Ti4Pd5Sb5 (space group I-4); DFT-r2SCAN; modulus of rigidity (G): 38 GPa; elastic modulus (E): 104 GPa
trigonal Ca3Si2O4(CN2)3(10-11) surface (space group #162); DFT-r2SCAN (remark: may be polar); surface energy γ: 0.7 J m⁻²
tetragonal Ca2AgNi2V3O12 (space group #142); r2SCAN+U; modulus of rigidity (G): 52 GPa; elastic modulus (E): 136 GPa
rhombohedral PbBi3 (space group #166); r2SCAN+rVV10, from the Fermi surface; mean plasma frequency: 10.08 eV
anti-B-sesquioxide-type Mg3N2(20-1) surface; DFT-r2SCAN; surface energy γ: 1.0 J m⁻²
hexagonal CdS (space group #194); r2SCAN+D4; modulus of rigidity (G): 18 GPa; elastic modulus (E): 49 GPa; vs lab value: CdS (hexagonal, P63mc): shear modulus 15 GPa (polycrystal, 293 K), Young's modulus 42 GPa (293 K, polycrystal average from single-crystal data)
tetragonal Cu2BeSiSe4 (space group #121), temperature: 300; Boltzmann equation in r2SCAN; lattice thermal conductivity (κ_xx + κ_yy + κ_zz)/3 at 300 K in r2SCAN: 8 W m⁻¹ K⁻¹; minimum principal component of κ_ph(300 K) from the BTE at the r²SCAN level: 6.58 W m⁻¹ K⁻¹; ratio of largest to smallest principal lattice thermal conductivity at 300 K from the phonon Boltzmann equation at the r²SCAN level: 1.33; mean relative phonon linewidth at 300 K (BTE, r2SCAN): 1.45 %; Wigner coherence term as a fraction of the total lattice thermal conductivity at 300 K (r2SCAN, Boltzmann transport): 1.59 %
rhombohedral Ba3BiFeTi3O12 (space group #160); r2SCAN+U; modulus of rigidity (G): 64 GPa; elastic modulus (E): 163 GPa